First-principles data

compound, space group, system, functional, remark, result
TaV4Ni, Cmmm, -, DFT (r2SCAN), -, density of states within about 0.4 eV of the Fermi level 1.129 states/eV per atom
(11-20)-oriented Ru₅Co₃ surface, #156, 4.0 Å thick film, hybrid DFT (HSE06), doubtful: it includes the strain energy of another functional's geometry, surface energy 2.6 J/m²
CsC₂O₂, #12, "point defect Csᵢ×, 40-atom host supercell", DFT-PBEsol, -, net spin moment of the cell 0.995 μB; largest spin moment on one atom 0.038 μB
γ-Ba₄Ta₂O₉, #176, -, hybrid DFT (HSE06), -, calculated widest gap near the Fermi level 5.344 eV; calculated gap between filled and empty levels 5.344 eV
La₂Zn₃Ag₅, #5, -, PBEsol+D3, doubtful: it includes the strain energy of another functional's geometry, energy of formation -0.2 eV per atom
TaNb₆C₂N₅, #187, "point defect O(N) (site 1 of 3), O doping level: 20%", mBEEF, -, density of states within about 0.4 eV of the Fermi level 0.248 states/eV per atom
(11-20)-oriented Sc₄Ag₂CuAl surface, #166, 11.8 Å thick film, DFT-PBEsol, -, density of states within about 0.2 eV of the Fermi level 0.966 states/eV per atom
LiGaSi, #216, -, hybrid DFT (HSE06), -, calculated smallest direct gap 2.185 eV
Ba₇Sb₄O, #12, "point defect Vac(Sb)× (8-fold site), 36-atom host supercell, chemical potentials taken from the elemental phases", PET-OMat-S (machine-learned potential), -, defect formation energy 3.2 eV
YWC2, Pnma, "(110) surface, 7.2 Å film", r²SCAN+D3(BJ)-ATM, -, density of states within about 0.2 eV of the Fermi level 0.383 states/eV per atom
(110)-oriented MgSc₃Au₂ surface, #123, 9.7 Å thick film, HISS, -, density of states within about 0.2 eV of the Fermi level 0.605 states/eV per atom
B₄PN₃, #44, -, DFT (LDA), -, volume 10 Å³ per atom
Cs2PaF7, C2/c, "(001) surface, 10.4 Å film", DFT (r2SCAN), -, surface energy 0.2 J/m²
Ba₄GaTaO₈, #65, -, hybrid DFT (HSE06), -, energy of formation -2.8 eV per atom
KAgZrF₆, #149, -, SevenNet-l3i5 (machine-learned potential), -, elastic constant C44 9.45 GPa; Poisson's ratio (Hill average) 0.335
(100)-oriented CaMg₂Cu₄ surface, #139, 9.9 Å thick film, SG4, doubtful, density of states within about 0.2 eV of the Fermi level 0.446 states/eV per atom